Simulation summary

1. a (001) superlattice of perovskite SrTiO3 and CaZrO3, 1 and 1 cation planes in turn, stress-free: r2SCAN+rVV10 (remark: not checked against measurements) energy relative to 0.5 perovskite SrTiO3 + 0.5 perovskite CaZrO3 148.2 meV per formula unit